Within DFT-PBEsol, a neutral H interstitial in ThGeSe (I4/mmm) (30-atom cell, from the pure elements) (remark: doubtful) is found to have a defect formation enthalpy ΔH_f of 0.3 eV.

A neutral missing C atom (site 3 of 3) in C₆Ta₅Zr (P-3m1, #164) (36-atom cell, chemical potentials of the pure elements) was studied in PET-OMAD-S (machine-learned potential), where its defect formation enthalpy ΔH_f equals 0.4 eV.

Within DFT (LDA), a neutral missing Ni atom in NiSi₂Ti (P4/mmm, #123) (32-atom cell, chemical potentials of the pure elements) is found to have a defect formation enthalpy ΔH_f of 1.0 eV.

A neutral missing Te atom (site 3 of 6) in Bi₅SbTe₆ (P3m1, #156) (36-atom cell, chemical potentials of the pure elements) was studied in PBE+D3(BJ), where its defect formation enthalpy ΔH_f equals 2.0 eV.

A neutral missing Zr atom in ordered Hf₀.₅Zr₀.₅O₂ (P2₁/m, #11) (24-atom cell, chemical potentials of the pure elements) was studied in PET-OMat-S+D3(BJ) (machine-learned potential), where its defect formation enthalpy ΔH_f equals 16.3 eV.

Within PBE+D4, a neutral missing Te atom in InKTe₂ (I4/mcm, #140) (32-atom cell, chemical potentials of the pure elements) (remark: doubtful: it includes the strain energy of another functional's geometry) is found to have a defect formation enthalpy ΔH_f of 2.0 eV.

A neutral missing Mg atom in ordered Mg₀.₅Zn₀.₅O (R3m, #160) (28-atom cell, chemical potentials of the pure elements) was studied in DFT-PBE, where its defect formation enthalpy ΔH_f equals 8.2 eV.

Within SevenNet-0 (machine-learned potential), a neutral Rh-on-Ru antisite defect in RhRu (R-3m, #166) (32-atom supercell, Rh-rich conditions) is found to have a defect formation enthalpy ΔH_f of 0.1 eV.

Within DFT-PBE, a neutral Se-on-Sb antisite defect (next to 1 Se and 5 Te) in a sheet of ordered Sb₂Se₀.₅Te₂.₅ (20-atom cell, chemical potentials of the pure elements) is found to have a defect formation enthalpy ΔH_f of 1.0 eV.

A neutral Ga-on-Se antisite defect in beta-gallium monoselenide (32-atom supercell, Se-rich conditions) was studied in MACE-MPA-0+D3(BJ) (machine-learned potential), where its defect formation enthalpy ΔH_f equals 3.9 eV.

Within DFT-PBE, a neutral missing Co atom in L21 Co₂CrSi (32-atom cell, chemical potentials of the pure elements) (remark: doubtful: it includes the strain energy of another functional's geometry) is found to have a defect formation enthalpy ΔH_f of 0.4 eV.

Within DFT-PBEsol, the neutral La self-interstitial in BaLaMg₄ (F-43m, #216) (24-atom cell, chemical potentials of the pure elements) is found to have a defect formation enthalpy ΔH_f of 1.6 eV.